DFT results

According to r²SCAN+rVV10, wurtzite GaN doped with 8.33% In on the cation sites ((0001) growth plane, +1% biaxial strain, disorder represented by a single quasi-random Ga44In4N48 supercell) has a volume per cation site of 23.58 Å³, a c/a ratio of 1.603, a mean internal parameter u of 0.3796 and a mean in-plane stress (positive if tensile) of 4.1 GPa.
At the r²SCAN+rVV10 level, ZrO2:Ti (Pca2₁, Ti on 6.25% of cation sites) (epitaxially strained to the (111) plane of the polar phase at +3% biaxial strain, in its own lowest-energy orientation, single Zr30Ti2O64 SQS) (remark: the best-oriented polar phase is strongly distorted) shows a volume per cation site of 34.77 Å³ and a mean in-plane stress (positive if tensile) of 6.0 GPa.
According to r²SCAN+rVV10, Sc-doped layered hexagonal GaN (58.3% of cation sites, layers held flat) (0 GPa, Sc28Ga20N48 quasirandom supercell, single configuration) has a volume per cation site of 24.59 Å³ and a c/a ratio of 1.267.
At the r²SCAN+rVV10 level, polar orthorhombic (Pca21) Hf0.5Zr0.5O2 with Si on 6.25% of the cation sites ((001) film at -2% biaxial strain, one quasi-random Hf15Zr15Si2O64 cell) shows a volume per cation site of 32.59 Å³, a mean polar displacement of the anions from their fluorite sites of 0.238 Å and a mean in-plane stress (positive if tensile) of -8.7 GPa.